Q: What does HSE06 hybrid DFT give for substitutional sulfur next to substitutional silicon in cubic diamond (carbon) (charge -1, spin 1/2, about Cs symmetry, nucleus: C with 4 C at 1.50 to 1.57 Å, 1.5 Å from the atom with the most spin)?
A: The isotropic ¹³C hyperfine coupling constant is 35.7 MHz, the dipolar ¹³C hyperfine coupling constant T (A∥ = a_iso + 2T) is 1.11 MHz, the Voronoi spin population of the atom is 0.006 electrons, the atomic s spin population ρs (PAW sphere) is 0.004 electrons and the spin-up minus spin-down p occupation in the atom's PAW sphere is -0.007 electrons.

Task: estimate the PBEsol on HSE06 geometries result for S on C's site next to a vacancy of Si in 4H-SiC [P63mc] (4H polytype, charge +1, spin 3/2, on the hexagonal site of Si and the quasi-cubic site of C, about Cs symmetry, nucleus: C with 4 Si at 1.88 to 1.89 Å, 2.91 Å from the atom with the most spin, mean of 2 alike) (remark: a state with opposed spins is lower; the ground state is unsure).
Answer: isotropic ¹³C hyperfine coupling constant 5.51 MHz, dipolar ¹³C hyperfine coupling constant T (A∥ = a_iso + 2T) 2.01 MHz and Voronoi spin population of the atom 0.056 electrons